Simulation summary

Within detailed balance with unit sticking on rev-vdW-DF2, cyclo[CH2CH2CH2CH2CHCH] adsorbed on Mo(110) (remark: this method missed its lab check on binding energies) is found to have a log10 of the desorption rate constant in s⁻¹ (200 °C) of -1.2, a log10 of the desorption rate constant in s⁻¹ (300 °C) of 2.0 and a log10 of the desorption rate constant in s⁻¹ (400 °C) of 4.3.